First-principles data

We ran rev-vdW-DF2 on an ordered monolayer of the phosphonic acid C2H7O3P (R-PO(OH)2 → RPO3H* + ½ H2, R = ethyl) on pristine Cu(111) (grafting density 5.21 molecules/nm², 2 per simulation cell) (remark: this kind of calculation missed its lab check; such changes were mostly too negative) and found that its change in work function after coating (Δφ) is -1.24 eV.
When an ordered monolayer of the phosphonic acid C8H19O3P (R-PO(OH)2 → RPO3H* + H*, R = octyl, H* on a surface anion) on clean (0001) facet of α-phase Al2O3 (grafting density 5.11 molecules/nm², 1 per simulation cell) is calculated with optB88-vdW on rev-vdW-DF2 geometries (remark: this kind of calculation missed its lab check; such changes were mostly too negative; protons moved, so the layer isn't quite the equation's product; includes a rearrangement of the surface), the ΔWF upon coating (vacuum-level offset, band bending not included) is -0.21 eV.
We ran optB88-vdW on rev-vdW-DF2 geometries on an ordered monolayer of the phosphonic acid C8H19O3P (R-PO(OH)2 → RPO3H* + ½ H2, R = octyl) on pristine Au(111) (grafting density 3.43 molecules/nm², 1 per simulation cell) (remark: this kind of calculation missed its lab check; such changes were mostly too negative; noisy by about 0.05 eV; without the herringbone reconstruction) and found that its change in work function after coating (Δφ) is -0.80 eV.
When an ordered monolayer of the aminosilane C16H37NSi (O-H* + R-SiMe2(NMe2) → O-SiMe2R* + HNMe2, R = dodecyl) on β-Si3N4(0001) (6.0 OH/nm², 6.0 NH/nm²) (grafting density 2 molecules/nm², 1 per simulation cell) is calculated with BEEF-vdW on rev-vdW-DF2 geometries (remark: this kind of calculation missed its lab check; such changes were mostly too negative), the ΔWF upon coating (vacuum-level offset, band bending not included) is -1.12 eV.
We ran rev-vdW-DF2 on an ordered monolayer of the thiol C12H23F3S (R-SH → RS* + H*, R = 12,12,12-trifluorododecyl, H* on a surface anion) on (-111) face of bare monoclinic HfO2 (grafting density 4.58 molecules/nm², 2 per simulation cell) (remark: this kind of calculation missed its lab check; such changes were mostly too negative; protons moved, so the layer isn't quite the equation's product) and found that its ΔWF upon coating (vacuum-level offset, band bending not included) is 1.68 eV.
We ran optB88-vdW on rev-vdW-DF2 geometries on an ordered monolayer of the thiol C8H18S (R-SH → RS* + ½ H2, R = octyl) on bare Ru(0001) (3.97 molecules per nm², 1 per cell) (remark: this kind of calculation missed its lab check; such changes were mostly too negative; noisy by about 0.05 eV) and found that its change in work function after coating (Δφ) is -2.10 eV.
We ran r2SCAN+rVV10 on rev-vdW-DF2 geometries on an ordered monolayer of the phosphonic acid C18H39O3P (R-PO(OH)2 → RPO3* + H2, R = octadecyl) on bare (100) surface of TiN (grafting density 3.2 molecules/nm², 2 per simulation cell) (remark: this kind of calculation missed its lab check; such changes were mostly too negative) and found that its change in work function after coating (Δφ) is 0.91 eV.
We ran rev-vdW-DF2 on an ordered monolayer of the carboxylic acid C12H24O2 (R-COOH → RCOO* + ½ H2, R = undecyl) on pristine Mo(110) (grafting density 4.77 molecules/nm², 1 per simulation cell) (remark: this kind of calculation missed its lab check; such changes were mostly too negative; a carboxylate has bent over, and binds through its carbon too) and found that its change in work function after coating (Δφ) is -0.82 eV.
When an ordered monolayer of the thiol C6H6S (R-SH → RS* + H*, R = phenyl, H* on a surface anion) on bare monoclinic ZrO2(-111) (2.25 molecules per nm², 1 per cell) is calculated with optB88-vdW on rev-vdW-DF2 geometries (remark: this kind of calculation missed its lab check; such changes were mostly too negative), the ΔWF upon coating (vacuum-level offset, band bending not included) is -0.50 eV.
We ran rev-vdW-DF2 on an ordered monolayer of the amine C4H11N (R-NH2 → RNH2*, R = butyl) on bare anatase TiO2(101) slab (grafting density 3.45 molecules/nm², 2 per simulation cell) (remark: this kind of calculation missed its lab check; such changes were mostly too negative) and found that its ΔWF upon coating (vacuum-level offset, band bending not included) is -2.17 eV.
We ran BEEF-vdW on rev-vdW-DF2 geometries on an ordered monolayer of the carboxylic acid C13H26O2 (R-COOH → RCOO* + ½ H2, R = dodecyl) on bare Ta(110) (4.35 molecules per nm², 1 per cell) (remark: this kind of calculation missed its lab check; such changes were mostly too negative; a carboxylate has bent over, and binds through its carbon too) and found that its change in work function after coating (Δφ) is -1.55 eV.
When an ordered monolayer of the phosphonic acid C2H7O3P (R-PO(OH)2 → RPO3H* + ½ H2, R = ethyl) on bare W(110) (4.72 molecules per nm², 1 per cell) is calculated with BEEF-vdW on rev-vdW-DF2 geometries (remark: this kind of calculation missed its lab check; such changes were mostly too negative), the change in work function after coating (Δφ) is -3.01 eV.
When an ordered monolayer of the carboxylic acid C9H18O2 (R-COOH → RCOO* + H*, R = octyl, H* on a surface anion) on bare (111) surface of Cu2O (grafting density 3.23 molecules/nm², 1 per simulation cell) is calculated with optB88-vdW on rev-vdW-DF2 geometries (remark: this kind of calculation missed its lab check; such changes were mostly too negative; a non-stoichiometric surface may be more stable; protons moved, so the layer isn't quite the equation's product; includes a rearrangement of the surface), the ΔWF upon coating (vacuum-level offset, band bending not included) is -1.41 eV.
When an ordered monolayer of the sulfonic acid C8H18O3S (R-SO3H → RSO3* + H*, R = octyl, H* on a surface anion) on (001) face of bare monoclinic WO3 (grafting density 3.69 molecules/nm², 2 per simulation cell) is calculated with r2SCAN+rVV10 on rev-vdW-DF2 geometries (remark: this kind of calculation missed its lab check; such changes were mostly too negative), the ΔWF upon coating (vacuum-level offset, band bending not included) is -0.30 eV.
When an ordered monolayer of the aminosilane C12H29NSi (O-H* + R-SiMe2(NMe2) → O-SiMe2R* + HNMe2, R = octyl) on SiO2(0001) (α-quartz, 9.7 geminal SiOH/nm²) (grafting density 2.44 molecules/nm², 2 per simulation cell) is calculated with rev-vdW-DF2 (remark: this kind of calculation missed its lab check; such changes were mostly too negative), the ΔWF upon coating (vacuum-level offset, band bending not included) is -0.99 eV.
When an ordered monolayer of the alkene C8H7F9 (Si-H* + R-CH=CH2 → Si-CH2CH2R*, R = 1H,1H,2H,2H-perfluorohexyl) on H/Si(100)-(2×1) (1 H on each dimer atom) (grafting density 3.38 molecules/nm², 2 per simulation cell) is calculated with rev-vdW-DF2 (remark: this kind of calculation missed its lab check; such changes were mostly too negative), the ΔWF upon coating (vacuum-level offset, band bending not included) is 0.58 eV.